Simulation summary

Formula; Space group; System; lab value; Theory; Result
LaZnIn; P31m; -; -; HSEsol; electronic density of states near the Fermi level (within about 0.4 eV) 0.506 states/eV per atom
ReTe2; P-1; -; ReTe2 (orthorhombic, Pbca): density = 9.712 g/cm³ (calculated from lattice constants); HSE06+D3; "a 6.969 Å; unit cell dimension b 7.094 Å; c-axis lattice parameter 7.439 Å; ρ_calc 9.654 g/cm3; mean distance to the closest neighbouring atom 2.632 Å; mean interlayer d-spacing 7.021 Å"
Mo2Nb2P7Ta3; P3m1; Zr on the Nb site (site 2 of 2), 1 in 6; -; DFT-PBEsol; electronic density of states near the Fermi level (within about 0.4 eV) 0.341 states/eV per atom
Hf2Si2Ta; P4/mbm; (100) slab, 10.2 Å film; -; DFT-PBEsol; electronic density of states near the Fermi level (within about 0.2 eV) 0.749 states/eV per atom